First-principles data

* SrZn2YTe4 (P2/m): BEEF-vdW average DOS within approximately ±0.2 eV of the Fermi level 0.459 states/eV per atom
* V$_2$WFe$_2$ (R$\bar{3}$m): MACE-MPA-0 (machine-learned potential) mean atomic volume 13.0 Å³ per atom
* Pt$_5$Se$_9$Te (Cm), uniaxially strained by -3.6% along [001]: r2SCAN+D3(BJ) average DOS within approximately ±0.4 eV of the Fermi level 0.249 states/eV per atom, total energy per atom referenced to zero strain 5.634 meV/atom, uniaxial stress (tension positive) -2.273 GPa
* Cr$_3$Sn (Pm$\bar{3}$n): PET-OMat-S (machine-learned potential) longitudinal wave velocity of the polycrystalline aggregate 6.158 km s⁻¹, polycrystalline shear wave velocity 3.107 km s⁻¹, Debye temperature Θ$_D$ from the average sound velocity 434.6 K
* HfZr$_2$Ni$_4$As$_4$ (Pm): r²SCAN average distance from the Ni site to its first coordination shell 2.644 Å
* NaHTe (P4/nmm): rev-vdW-DF2 (remark: without LO-TO splitting) highest Γ-point phonon frequency 1956 1/cm
* MgHg7S4Se4 (P3m1), +1.2% biaxial strain in the (11-20) plane: PET-OMat-S (machine-learned potential) mean atomic volume 28.7 Å³ per atom
* Ga$_2$PAs (P$\bar{3}$m1): PET-OMat-S (machine-learned potential) formation energy from the elements 0.02 eV per atom
* PtSeS (Pm), Pm-type order, 50% pairs of dissimilar atoms: PET-MAD-S 1.6 (machine-learned potential) (remark: doubtful: it includes the strain energy of another functional's geometry) formation energy from the elements -0.46 eV per atom
* MoCo$_4$Pt (F$\bar{4}$3m): EAM (force field) Hill-averaged shear modulus G$_H$ 73.79 GPa, aggregate Young's modulus Y (VRH) 197.7 GPa, elastic tensor component C$_{11}$ 281.6 GPa, elastic tensor component C$_{12}$ 167.4 GPa, elastic tensor component C$_{44}$ 87.57 GPa, ν$_{VRH}$ 0.340
* RhCuZn$_4$ (C2/m): PBEsol incompressibility 142 GPa
* Ti$_6$Si$_2$BC (C2/m), +2% biaxial strain parallel to (001), zero out-of-plane strain: PBEsol calculated energy band gap 0.00 eV
* Zn$_2$SnSiW$_2$O$_{12}$ (P$\bar{3}$): evGW0@r2SCAN calculated energy band gap 4.16 eV
* MgCd$_3$Te$_4$ (P$\bar{4}$m2), lattice fixed to that of MgZn$_3$Te$_4$: HSE06 calculated minimum direct band gap 2.505 eV, directional harmonic mean hole mass ⟨1/m$_h$*⟩⁻¹ 0.288 m_0
* 15R-zinc sulphide: r²SCAN calculated minimum direct band gap 2.769 eV; vs measured: ZnS (cubic, F-43m): band gap = 3.8 eV (single crystal)
* Be$_2$Si$_2$P$_3$Sb (C2): r²SCAN polycrystalline shear wave velocity 4.520 km s⁻¹, Debye temperature Θ$_D$ from the average sound velocity 562.4 K
* W$_2$NbS$_2$Se$_2$Te$_2$ (P3m1): HSE06+D3(BJ) (remark: doubtful: it includes the strain energy of another functional's geometry) formation energy from the elements -0.61 eV per atom
* NbV$_5$ (P$\bar{3}$m1), uniaxially strained by -1% along [0001]: LDA+SOC average DOS within approximately ±0.2 eV of the Fermi level 1.647 states/eV per atom
* NiPdSi (P4/nmm): r²SCAN formation energy from the elements -0.49 eV per atom
* SrPd$_5$Ge$_2$ (Immm): PBEsol formation energy from the elements -0.63 eV per atom
* BaSrHf2O6 (R3m): SevenNet-0 (machine-learned potential) (remark: without LO-TO splitting) highest Γ-point phonon frequency 809 1/cm
* Hf$_3$Pd$_2$Sn$_3$ (P$\bar{6}$2m): HSE06 formation energy from the elements -0.59 eV per atom
* pyrite-type lead(IV) oxide, uniaxially strained by +3% along [111]: r²SCAN calculated energy band gap 0.00 eV; vs measured: unstrained PbO2 (β, P42/mnm): optical gap = 1.7 eV
* KAlSe2 (I-42d): RPA@r2SCAN formation energy from the elements -1.34 eV per atom